cubic Rb3Mn4F12 (#229) | r2SCAN+U | number of electrons in occupied 4p states per Rb atom 6.0 | centroid of the occupied Rb 4p PDOS (EF = 0) -9.69 eV | number of electrons in occupied 3d states per Mn atom 5.0 | centroid of the occupied Mn 3d PDOS (EF = 0) -3.00 eV | number of electrons in occupied 2p states per F atom 5.8 | centroid of the occupied F 2p PDOS (EF = 0) -4.61 eV
rhombohedral Sr2CuO2F (#166) | r2SCAN | number of electrons in occupied 3d states per Cu atom 9.5 | centroid of the occupied Cu 3d PDOS (E_VBM = 0) -1.15 eV | number of electrons in occupied 2p states per O atom 5.3 | centroid of the occupied O 2p PDOS (E_VBM = 0) -2.68 eV | number of electrons in occupied 2p states per F atom 5.8 | centroid of the occupied F 2p PDOS (E_VBM = 0) -5.19 eV